Calculated properties

We ran rVV10 on Hf2TiTe6 (C2/m) and found that its near-Fermi-level density of states (DOS, window half-width ≈ 0.2 eV) is 0.346 states/eV per atom, its Hill-averaged shear modulus G_H is 12.24 GPa, its VRH-averaged elastic modulus E is 31.99 GPa and its Poisson's ratio (Hill) is 0.306.